Simulation summary

1. RuYO₄ (space group P2/c): DFT (r2SCAN) compression modulus 153 GPa
2. RuTlO₃ (space group P3̄1c): DFT (r2SCAN) compression modulus 32 GPa
3. rhombohedral perovskite CsGeI₃: DFT (r2SCAN) compression modulus 10 GPa
4. FeNi4 (space group I4/m): DFT (r2SCAN) compression modulus 211 GPa